Computed values

rutile NiO2 by SevenNet-0 (machine-learned potential) (remark: doubtful: it includes the strain energy of another functional's geometry) -> ΔE relative to P-3m1 183.0 meV per atom